Calculated properties

r2SCAN on HSE06 geometries run on 3C-silicon carbide, B dopant on a C site (B_C), 3C polytype, charge +1, spin 1, about C3v symmetry, nucleus: C with 4 Si at 1.88 to 1.90 Å, 3.09 Å from the atom with the most spin, mean of 6 alike (remark: the ground state is unsure; in a test radical the isotropic part was over 25% off the all-electron value) finished: isotropic ¹³C hyperfine coupling a = 8.58 MHz, axial ¹³C hyperfine coupling b (A∥ = a + 2b) = 3.83 MHz